DFT results

hybrid DFT (HSE06) gives monoclinic Na3Cr2PaSe6 (C2/m) a calculated smallest direct gap of 0.67 eV.
hybrid DFT (HSE06) predicts that monoclinic LiCa2LaSe4 (P2/m) has a calculated smallest direct gap of 2.11 eV and a calculated band-gap energy (incl. SOC) of 2.01 eV.